{"formula": "C at the Σ9 (221)[1-10] symmetric tilt grain boundary in fcc Rh", "case": "1.15 solute atoms per nm²", "xc": "PBEsol", "remark": "the same calculation in r2SCAN missed its lab check", "energy change on moving the solute from its most stable bulk Rh site to the most stable segregation site (negative if bound) [eV]": -0.65}